Ag2HgSnSe2Te2 (C2), Mn substituting for Ag, 1 in 8 by MACE-MPA-0+D3(BJ) (machine-learned potential) => substitutional energy -0.31 eV
Cu-Al compound Cu5Al4 (I4/mmm), (110) surface plane, 11.1 Å film by HISS (remark: doubtful: it includes the strain energy of another functional's geometry) => surface formation energy 1.52 J/m2
WTi3Mo2C6 (tungsten titanium molybdenum carbide) (C2/m), (110) surface plane, 8.6 Å film by DFT (PBEsol) => work function 4.02 eV
Ir-Cu-Al compound Ir2Cu3Al3 (P3m1), (11-20) surface plane, 10.4 Å film by hybrid DFT (HSE06) => density of electronic states g(E) within roughly 0.2 eV on either side of the Fermi level 0.323 states/eV per atom
Sr-Ca-Al-Sn compound Sr3Ca2Al5Sn (P-6m2), neutral calcium monovacancy, 33-atom cell by v2-sregTM => density of electronic states g(E) within roughly 0.4 eV on either side of the Fermi level 0.479 states/eV per atom
Ca2Pd4SnSi3 (P-4m2), In substituting for Sn, 1 in 4 by PET-OMAD-S (machine-learned potential) => substitutional energy 0.18 eV
Br5 Cl1 La4 (C2/m), (010) surface plane, 4.0 Å film by WC => conduction band minimum below the vacuum level 1.92 eV
As1 Ga1 In1 P1 (R3m) by DFT (PBEsol) => theoretical ε(lowest unoccupied) − ε(highest occupied) 0.046 eV